Calculated properties

Compound	Symmetry	System	Method	Remark	Result
NPV3	Cmcm	(011) top surface, current in that plane and perpendicular to [100], single crystal with fully diffuse surfaces	r2SCAN + a Boltzmann size-effect model	not checked against measurements; its bulk resistivity comes from a calculation that missed its lab check; the mean free path is too short for Boltzmann transport to be reliable	295 K resistivity of a square nanowire, 5 nm × 5 nm cross-section 111 μΩ·cm; 295 K resistivity of a square nanowire, 10 nm × 10 nm cross-section 93.8 μΩ·cm; 295 K resistivity of a square nanowire, 20 nm × 20 nm cross-section 85.8 μΩ·cm
CrB-type SiY	Cmcm	averaged over orientations, single crystal with fully diffuse surfaces	r2SCAN + a Boltzmann size-effect model	not checked against measurements; its bulk resistivity comes from a calculation that missed its lab check	295 K resistivity of a square nanowire, 5 nm × 5 nm cross-section 118 μΩ·cm; 295 K resistivity of a square nanowire, 10 nm × 10 nm cross-section 78.5 μΩ·cm; 295 K resistivity of a square nanowire, 20 nm × 20 nm cross-section 59.0 μΩ·cm; 295 K resistivity of a square nanowire, 50 nm × 50 nm cross-section 47.9 μΩ·cm
B19 MoRh	-	(111) top surface, current along [1-10], single crystal with fully diffuse surfaces	PBEsol + a Boltzmann size-effect model	not checked against measurements; its bulk resistivity comes from a calculation that missed its lab check; the lattice has imaginary phonons at 295 K in one or more functionals	295 K resistivity of a square nanowire, 5 nm × 5 nm cross-section 23.8 μΩ·cm; 295 K resistivity of a square nanowire, 10 nm × 10 nm cross-section 17.3 μΩ·cm; 295 K resistivity of a square nanowire, 20 nm × 20 nm cross-section 14.0 μΩ·cm
BeRh	Pm-3m	(110) top surface, current along [001], single crystal with fully diffuse surfaces	r2SCAN + a Boltzmann size-effect model	not checked against measurements; its bulk resistivity comes from a calculation that missed its lab check	295 K resistivity of a square nanowire, 5 nm × 5 nm cross-section 15.8 μΩ·cm; 295 K resistivity of a square nanowire, 10 nm × 10 nm cross-section 10.9 μΩ·cm; 295 K resistivity of a square nanowire, 20 nm × 20 nm cross-section 8.34 μΩ·cm
B3V2	Cmcm	(111) top surface, current in that plane and perpendicular to [10-1], single crystal with fully diffuse surfaces	r2SCAN + a Boltzmann size-effect model	not checked against measurements; its bulk resistivity comes from a calculation that missed its lab check	295 K resistivity of a square nanowire, 5 nm × 5 nm cross-section 42.5 μΩ·cm; 295 K resistivity of a square nanowire, 10 nm × 10 nm cross-section 29.4 μΩ·cm; 295 K resistivity of a square nanowire, 20 nm × 20 nm cross-section 22.7 μΩ·cm
Cu3Al	Pmmn	(001) top surface, current along [100], single crystal with fully diffuse surfaces, with the a axis shorter than b	r2SCAN + a Boltzmann size-effect model	not checked against measurements; its bulk resistivity comes from a calculation that missed its lab check	295 K resistivity of a square nanowire, 5 nm × 5 nm cross-section 18.8 μΩ·cm; 295 K resistivity of a square nanowire, 10 nm × 10 nm cross-section 11.1 μΩ·cm; 295 K resistivity of a square nanowire, 20 nm × 20 nm cross-section 7.14 μΩ·cm
Al2Mg	I4_1/amd	(100) top surface, current in that plane and perpendicular to [010], single crystal with fully diffuse surfaces	r2SCAN + a Boltzmann size-effect model	not checked against measurements; its bulk resistivity comes from a calculation that missed its lab check	295 K resistivity of a square nanowire, 5 nm × 5 nm cross-section 25.1 μΩ·cm; 295 K resistivity of a square nanowire, 10 nm × 10 nm cross-section 15.6 μΩ·cm; 295 K resistivity of a square nanowire, 20 nm × 20 nm cross-section 10.8 μΩ·cm
fluorite-type CoSi2	Fm-3m	(111) top surface, current along [10-1], single crystal with fully diffuse surfaces	r2SCAN + a Boltzmann size-effect model	not checked against measurements; its bulk resistivity comes from a calculation that missed its lab check	295 K resistivity of a square nanowire, 5 nm × 5 nm cross-section 28.7 μΩ·cm; 295 K resistivity of a square nanowire, 10 nm × 10 nm cross-section 18.4 μΩ·cm; 295 K resistivity of a square nanowire, 20 nm × 20 nm cross-section 13.3 μΩ·cm